[HISS] Al2Ga2In3Sb7 (No. 119): electron effective mass = 0.08 m_0
[LDA] Sn2GePb2 (R-3m): lowest ω_opt(Γ) (< 0 if imaginary) = 18.30 cm⁻¹
[HSE06] InAl3P3Sb (R3m): calculated min. direct gap = 1.330 eV, hole effective mass (harmonic mean over directions) = 0.273 m_0
[r2SCAN] AlCu2Ti (No. 225), -3% uniaxial strain along [110]: DOS near EF (about ±0.2 eV) = 0.391 states/eV per atom, mean Fermi velocity ⟨vF⟩ = 5.262 10⁵ m/s, strain energy per atom = 5.776 meV per atom, uniaxial tensile stress (negative in compression) = -5.077 GPa
[PBEsol] NiSrF6 (No. 166), -4.5% biaxial strain in the (11-20) plane: lowest ω_opt(Γ) (< 0 if imaginary) = -56.06 cm⁻¹, average high-frequency dielectric constant = 3.465, static refractive index n(0) averaged over directions = 1.861
[HSE06] BaMn2Sn2 (I4/mmm), +2.25% shear strain between [100] and [001]: calculated band gap = 0.00 eV
[HSE06] VNiInBr6 (No. 149) (remark: not the ground state): DOS near EF (about ±0.2 eV) = 0.037 states/eV per atom, spin polarisation in the vicinity of the Fermi level = -44.10 %, largest atomic spin magnetic moment = 2.627 μB
[r2SCAN] Sc2Ge2Se7 (No. 12): crystal density = 4.372 g/cm^3, average nearest-neighbor distance ⟨dNN⟩ = 2.417 Å, unit-cell edge length a = 8.939 Å, unit cell dimension b = 11.05 Å, lattice parameter c = 6.211 Å, cell angle beta (conventional cell) = 102.7 deg
[r2SCAN] K2LiInCl6 (P-3m1): E_f = -1.88 eV atom⁻¹
[r2SCAN0] Rb2TlInO4 (P2/m), +2% biaxial strain in the (010) plane, other dimensions held: calculated min. direct gap = 3.440 eV
[HSE06] MoAs2 (No. 187) (remark: without LO-TO splitting): highest-frequency Γ mode without LO–TO splitting = 333 cm⁻¹
[HSE06] Cd2Hg2Se3Te (No. 6), +0.75% biaxial strain in the (100) plane: calculated band gap = 0.31 eV
[PET-OMat-S (machine-learned potential)] PtZn2SrGe (No. 107): C44 = 27.88 GPa, νH = 0.338, vL (polycrystal) = 3.622 km/s, S-wave velocity of the polycrystalline material = 1.793 km/s, elastic-constant Debye temperature TD = 218.6 K
[r2SCAN-L] Hf4GeC2P (No. 187): calculated band gap = 0.00 eV
[PBEsol] CdS (No. 136), -3.6% uniaxial strain along [110]: lowest ω_opt(Γ) (< 0 if imaginary) = 11.87 cm⁻¹
[optB86b-vdW+U] Ge6SiO8 (No. 216): volume per atom = 16.2 Å^3/atom